Computed values

CuPt2VO7 (P-1) by r²SCAN+U → mass density 8.73 g/cc, ΔE vs. competing phases 61 meV atom⁻¹
Ba2PtSi (Cmcm) by r2SCAN → mass density 7.38 g/cc, ΔE vs. competing phases 150 meV atom⁻¹, cohesion energy 4.29 eV atom⁻¹, DOS(EF) 0.17 per eV per atom
LaAlN2 (P2_12_12_1) by r2SCAN → mass density 5.77 g/cc, cohesion energy 5.71 eV atom⁻¹
LiSi2As3 (Cmc21) by r²SCAN+rVV10 → mass density 3.72 g/cc, ΔE vs. competing phases 28 meV atom⁻¹, cohesion energy 3.67 eV atom⁻¹
pyrite-type MgSe2 (Pa-3) by r2SCAN → mass density 4.48 g/cc, ΔE vs. competing phases -11 meV atom⁻¹, cohesion energy 3.25 eV atom⁻¹
SC16 GaAs (Pa-3) by r²SCAN+rVV10 → mass density 5.77 g/cc, ΔE vs. competing phases 150 meV atom⁻¹, cohesion energy 3.34 eV atom⁻¹, DOS(EF) 0.00 per eV per atom [measured: GaAs (F-43m): cohesive energy = 156 kcal/mol; GaAs (phase not stated): density = 5.34 g/cm³ (single crystal, 4 K)]
RbCo2As2 (I4/mmm) by r2SCAN → mass density 5.81 g/cc, ΔE vs. competing phases -52 meV atom⁻¹
TaNbC2 (P6_3/mmc) by r2SCAN → mass density 11.09 g/cc, cohesion energy 8.09 eV atom⁻¹, DOS(EF) 0.174 per eV per atom